DFT results

## Co adatom on Co(0001), ε_biax = +3%
transition-state theory on RPBE results
remark: not checked against measurements
rate per path of hopping in the easiest direction (25 °C): 1.3e+10 s⁻¹
rate per path of hopping in the easiest direction (100 °C): 3.7e+10 s⁻¹
rate per path of hopping in the easiest direction (250 °C): 1.3e+11 s⁻¹

## the gas-phase ion-pair formation e⁻ + AsO(OH)2 → As(OH)2⁺ + O⁻ + e⁻
PBE0-D3(BJ)//ωB97X-D3(BJ) results
remark: not checked against measurements
thermochemical threshold energy at 0 K: 9.76 eV

## gas-phase dissociation AlMe2(acac)⁺ → AlMe2 + acac⁺ (rearranged), acac: acetylacetonato
ωB97M-V//ωB97X-D3(BJ) results
remark: not checked against measurements
dissociation energy at 0 K: 6.22 eV

## Pca2_1 ZrO2 (011) slab in vacuum (8 cation layers), polar axis [001], H2O-covered surfaces (4 H2O/38 Å² each)
PBEsol on r2SCAN+rVV10 geometries results
remark: the same calculation in r2SCAN+rVV10 missed its lab check; includes the effect of the field from its faces' net charge; rough, as the bare film leaves this phase
energy change from the bare film (per H2O taken up, negative if favorable): -0.956 eV